First-principles data

DD-PBE0 on HSE06 geometries predicts that Li on C's site in C [Fd-3m] (charge -1, spin 1, about Cs symmetry, nucleus: C with 4 C at 1.53 to 1.55 Å, 2.38 Å from the atom with the most spin, mean of 2 alike) has an isotropic ¹³C hyperfine coupling constant of 12.9 MHz, a dipolar part of the ¹³C hyperfine interaction, (A∥ − A_iso)/2 of 2.28 MHz and a Voronoi spin population of the atom of 0.033 electrons.
DFT (PBEsol) predicts that tetragonal TiAl [#123] (L1_0 phase under (110) equibiaxial tension with the out-of-plane stress relaxed) (remark: not checked against measurements; in r2SCAN an instability sets in before the peak) has a theoretical biaxial strength at the first true-stress peak of 22.4 GPa and a biaxial engineering strain ε_peak corresponding to the peak stress of 22 %.
r2SCAN+rVV10 predicts that the reaction BH3 → BH2* + H* (dissociative adsorption) on bare Al(111) (1.10 nm² cell) (remark: not checked against measurements) has an adsorption energy before reaction (negative if bound) of -1.60 eV and a ΔE_rxn from the separated reactants to the product of -0.74 eV.
r2SCAN+rVV10 predicts that polar orthorhombic (Pca21) ZrO2 with Na on 6.25% of the cation sites and compensating vacancies on 4.69% of the O sites (zero stress, single Zr30Na2O61 SQS, single domain, axis 1 ∥ long axis, axis 3 ∥ P (fluorite reference)) (remark: not checked against measurements) has a stiffness matrix element C44 of 70 GPa, a stiffness matrix element C55 of 69 GPa and a stiffness matrix element C66 of 93 GPa.
RPBE gives nitrogen adatom on a clean silver (111) surface (coverage of 0.87 nm⁻²) a min. d(N–Ag), adsorbate N to surface Ag of 2.10 Å.
HSE06-D3//r2SCAN+rVV10 predicts that GaMe3 adsorbed on bare amorphous HfO2 (coverage 0.84 per nm², intact) (remark: not checked against measurements; one small patch, and a learned potential made the glass) has an electronic adsorption energy ΔE_ads, exothermic negative of -1.88 eV.
HSE06 on r2SCAN geometries predicts that a Zn atom (bonded to 4 O; 3.42 Å from the defect) at interstitial H (charge -1; as H on metal; nearest metals Zn at 1.6 Å, In at 2.0 Å, Zn at 2.4 Å, Zn at 2.7 Å and Zn at 3.1 Å) in amorphous indium zinc oxide with an atomic In:Zn ratio of 1:1 (remark: such values missed their lab check; a learned potential made the glass; usually not the lowest form at this charge; includes a lasting rearrangement of the glass; the sign means little, as η is near 1) has a ⁶⁷Zn NMR quadrupolar coupling parameter C_Q of -14.7 MHz.
DD-PBE0 on HSE06 geometries gives Al-site Na (Na_Al) in alpha-Al2O3 [#167] (charge -1, spin 1/2, about C1 symmetry, nucleus: O with 3 Al at 1.87 to 1.96 Å and 1 Na at 2.10 Å, with the most spin) a ¹⁷O isotropic hyperfine coupling constant of -55.8 MHz, an axial component of the ¹⁷O hyperfine tensor, (A∥ − A_iso)/2 of -110 MHz, a ¹⁷O quadrupole coupling constant of -11.5 MHz and a Voronoi spin population of the atom of 0.678 electrons.
TASK on r2SCAN geometries predicts that hexagonal ZnO (P63mc) in which Ti substitutes for 1.39% of the Zn (dopant concentration 5.9×10²⁰ cm⁻³) (periodic dopants in charge state q = 0, undoped lattice parameters from r2SCAN, w/o SOC) (remark: not checked against measurements; the Fermi level is uncertain) has a Fermi level position with respect to the conduction band edge (EF − Ec) of 1.117 eV.
hybrid DFT (HSE06) predicts that a Si dangling bond (backed by two Si and one Ge, a centre of the Pb family) near the interface of SiO2 on biaxially strained Si0.5Ge0.5(001) (in-plane lattice constant of Si) (0.9 Å into the Si0.5Ge0.5 from interface 1, total charge 0, reaction: Si• + HCl → Si-Cl + H) (remark: one path at one site in one model; a route with other bond changes is lower; the released atom ends up bonded, not free; not checked against measurements) has an Ea (forward) of 0.72 eV.
r2SCAN on HSE06 geometries predicts that the complex formed by Sn-site Ga and O-site N (Ga_Sn–N_O) in rutile SnO2 (charge -1, spin 1/2, about C2v symmetry, nucleus: Sn with 5 O at 2.07 to 2.09 Å and 1 N at 2.11 Å, 2.11 Å from the atom with the most spin, mean of 2 alike) (remark: the isotropic part lacks core polarization) has an a_iso(¹¹⁹Sn) of 472 MHz and an anisotropic ¹¹⁹Sn hyperfine coupling constant b (A∥ = a + 2b) of 11.8 MHz.
DFT (r2SCAN) gives Zn segregant at the N-terminated Mo(110)/TiN(111) coincidence interface (one solute per 0.98 nm² of interface, lattice-matched at 14:13 surface cells with a 0.8° twist, mismatch strain of 0.2% and -2.7% taken up by TiN) (remark: not checked against measurements; an idealized interface, with no sites tried inside the TiN) a solute segregation energy to the lowest-energy site from a substitutional site in bulk Mo (negative if bound) of -0.30 eV.
r2SCAN ΔSCF on r2SCAN+rVV10 geometries gives a C atom (in C4H10AlO; bonded to H, O and 2 C) of reacted AlMe2(OiPr) (split into C4H10AlO (on Al and N) and CH3 (on Al)) on bare AlN(10-10) (coverage 0.59 per nm²) (remark: not checked against measurements; other products may be lower) a ΔBE(C 1s) vs. C bonded to H, O and 2 C in AlMe2(OiPr)(g) of -0.22 eV, an initial-state part of the C 1s shift (relative to C bonded to H, O and 2 C in gaseous AlMe2(OiPr)) of 0.88 eV and a final-state relaxation contribution to the C 1s core-level shift, referenced to C bonded to H, O and 2 C in the free AlMe2(OiPr) molecule of -1.10 eV.
r2SCAN+rVV10//rev-vdW-DF2 gives the reaction CO* → C* + O* on Al/Co-terminated CoAl(110) precovered with 6.6 O per nm² (supercell area of 0.91 nm²) (remark: the same calculation in rev-vdW-DF2 missed its lab check on clean surfaces' barriers; the energy of spin polarization is rev-vdW-DF2's; the slab's lower magnetic state isn't used) an activation barrier for the back reaction starting from separately adsorbed products of 1.79 eV and a ΔΔE_TS (covered − clean, each vs. gas phase) of -0.44 eV.
HSE06 on r2SCAN+rVV10 geometries gives O-deficient monoclinic Hf0.5Zr0.5O2 (P21/c) with 1.56% of O sites vacant and uncompensated (polar-phase (111) in-plane lattice, ε∥ = 0%, this phase in its lowest-energy epitaxial orientation, single quasirandom Hf16Zr16O63 supercell) (remark: not checked against measurements; the monoclinic phase is strongly distorted) an energy referenced to the polar Pca21 film of 17.5 meV per formula unit.
PBE0-D3(BJ)/SMD//B3LYP-D4 gives Si-O bond breaking by HF(aq) in SiO2 modeled as a Si(OH)2F-OSiH3 cluster (associative attack at 1 molar etchant, with 6 more water molecules included explicitly) (remark: this method missed its lab check; the change with temperature is unreliable) a log10(k_Eyring/s⁻¹) per bond at 80 °C with 1 mol/L etchant of 5.4.
DFT (r2SCAN) predicts that the complex formed by O-site F and La-site Si (F_O–Si_La) in A-La2O3 (charge +2, at a 6-fold site of O, Cs symmetry, atom: the defect's F, with 5 La and 5 O as neighbours) has an on-site force constant along the stiffest axis (all other atoms fixed) of 5.10 eV/Å², a second-largest eigenvalue of the single-atom Hessian (all other atoms frozen) of 2.82 eV/Å² and a lowest eigenvalue of the single-atom Hessian (all other atoms frozen) of 2.68 eV/Å².
RPBE on r2SCAN geometries gives an added P atom in a-TaB2 (initial guess: largest voids, structure relaxed, mean across sites) (remark: not checked against measurements; a learned potential made the glass) a heat of solution relative to bulk P of 1.17 eV.
DFT (r2SCAN) predicts that an H-occupied O vacancy in amorphous In-Ge oxide with In:Ge = 5:1 (remark: a learned potential made the glass; not checked against measurements) has a σ over sites of the H insertion energy per atom, from H2 gas into the vacancy, empty charge state 0, filled charge state +1, EF = CBM of 0.27 eV and a σ over sites of the H insertion energy per atom, from H2 gas into the vacancy, empty charge state +2, filled charge state +1, EF = CBM of 0.40 eV.
hybrid DFT (HSE06) gives extra O atom at an interstitial site near the amorphous Al2O3/amorphous InGaZn4O7 interface (position 6.7 Å into a-InGaZn4O7 from interface 1, 2 O nearest neighbours at charge +2, 1 Ga + 1 In + 2 Zn nearest neighbours at charge -2) (remark: one site in one model; a metastable level; the glass itself may hold the carrier; this method missed its lab check; includes rebonding) an energy of the vertical -1 → -2 charge transition level measured from the valence band edge of amorphous InGaZn4O7 of 2.68 eV, an E_relax after vertical transition (-1 → -2) of 1.69 eV and a mass-weighted distortion ΔQ (-1/-2) of 12.3 amu^½ Å.
optB88-vdW//rev-vdW-DF2 predicts that the reaction CH4* → CH3* + H* on Ru/Si-terminated CsCl-type RuSi(110) precovered with 8.2 CH3 per nm² (supercell area of 0.97 nm²) (remark: not checked against measurements; the surface itself rearranges; the layer rearranges into a higher form than its reference, and a lower one may exist) has a ΔE_rxn (species adsorbed separately) of 1.45 eV.
harmonic transition-state theory on optB88-vdW//rev-vdW-DF2 predicts that the elementary step N2H4* → NH2NH* + H* on O-covered Ru(10-15) with 8.9 preadsorbed O atoms per nm² (supercell area of 1.35 nm²) (remark: the same calculation in rev-vdW-DF2 missed its lab check on clean surfaces' barriers; the layer rearranges into a higher form than its reference, and a lower one may exist; the search may have missed a lower arrangement of the layer; any barrier to entering the layer is left out) has a log10(reaction probability per collision from the gas) at 300 °C, site blocking by the layer ignored of 0.0.
r2SCAN+rVV10 gives AsH3 on an otherwise clean Ta(110) surface (coverage 0.81 per nm², reacted: split into As (on Ta) and 3 × H (on Ta), 3 As-H bonds opened) a ΔEc,nl on adsorption (nonlocal dispersion term) of -0.29 eV.
r2SCAN + T-matrix and Boltzmann transport gives N at an interstitial site (N_i) in 3C-SiC (charge state +1, 2 unpaired electrons, free-carrier scattering neglected, defect concentration 1 × 10²⁰ cm⁻³) (remark: this method missed its lab check on dopants that give free carriers; the defect's scattering is probably a little low; leaves out scattering by the defect's spin or reorientation) an average rate of phonon scattering by defects at 2 THz of 0.21 ns⁻¹, an average rate of phonon scattering by defects at 3 THz of 1.3 ns⁻¹, an average rate of phonon scattering by defects at 4 THz of 5.9 ns⁻¹, an average rate of phonon scattering by defects at 6 THz of 90 ns⁻¹, an average rate of phonon scattering by defects at 8 THz of 130 ns⁻¹ and an average rate of phonon scattering by defects at 12 THz of 65 ns⁻¹.
r2SCAN on HSE06 geometries predicts that Y on Ti's site in rutile TiO2 [P42/mnm] (charge 0, spin 1/2, about C1 symmetry, nucleus: O with 3 Ti at 1.92 to 2.05 Å, 2.75 Å from the atom with the most spin) has a Voronoi spin population of the atom of 0.031 electrons.
ωB97M-V//ωB97X-D3(BJ) predicts that the gas-phase dissociation SiH3(SMe)⁺ → SiH3 + SMe⁺ (rearranged) (remark: not checked against measurements) has a D(0 K) of 2.54 eV.
rev-vdW-DF2 gives the surface reaction SiHCl2_ads → SiHCl_ads + Cl_ads on C54-type TiSi2(131) terminated by both Si and Ti atoms (axis convention a < b < c) (remark: this method missed its lab check; no saddle, as the path falls straight to the products; the top lies below the separated reactants or products) a proposed-path barrier height above the adsorbed initial state of -0.05 eV.
PBEsol + Landauer transport predicts that magnesium on the Ru sublattice at the Σ3 (111)[1-10] symmetric tilt grain boundary in RuAl with the CsCl structure (6.49 solute atoms/nm²) (remark: the same calculation in r2SCAN missed its lab check on pure metals' clean boundaries; the solute changed the boundary's structure; may not be converged) has a solute-induced increase in specific grain boundary resistance of 1.9 fΩ m², a specific resistance (resistance × area) of 3.40 fΩ m², a mean probability of electron backscattering at the interface of 82.5 % and an area-normalised Landauer conductance, G/A of 0.2426 ×10¹⁵ S/m².
HISS gives O interstitial near the o-Hf0.5Zr0.5O2(100)/a-Al2O3 interface (0.6 Å into the orthorhombic Hf0.5Zr0.5O2 from interface 1, bonded to 1 Hf + 1 O + 1 Zr at charge 0, bonded to 2 Al + 1 Hf + 1 Zr at charge -2, Fermi level at the VBM of orthorhombic Hf0.5Zr0.5O2, against O2 molecules) (remark: one site in one model; the defect moves or rebonds away from this site; not checked against measurements) a ΔHf (q = -1) of 4.65 eV.
ωB97M-V//ωB97X-D3(BJ) predicts that the product complex of the gas-phase protolysis MnCp2 + PH3 → Mn(PH2)Cp + CpH (sextet) (remark: not checked against measurements; a ground state's spin is unsure) has an enthalpy relative to the separated reactants at 298 K of 40.7 kJ/mol.
DFT (PBEsol) gives the band of the Si-Cl stretch of Cl bonded to Si (mixed with the motion of the slab's own bonds; 3 modes per cell) at the reacting site after the step SiH2Cl2(g) → SiH2Cl* + Cl* (at two bonded surface atoms (bare Si and bare Si)) on Si(110) with adsorbed H covering the rest of the surface (1.3 nm² surface cell) (remark: the product may have lower forms) an intensity-weighted centroid of the harmonic frequencies of 522 cm-1.
DD-r2SCAN + one-dimensional multiphonon theory with HSE06 coupling predicts that the complex formed by Ga-site Al and a Zn vacancy (Al_Ga–V_Zn) in monoclinic InGaZnO4 [#10] (ordered cations, spin moment of 1 μB in the +1 charge state and 0 μB in the 0 charge state) (remark: one charge is never the lowest (negative U); other routes probably dominate; such values missed their lab check badly, and real capture can be far faster) has a direct nonradiative multiphonon electron capture cross section at T = 300 K, initial charge state +1 of 1.3e-15 cm².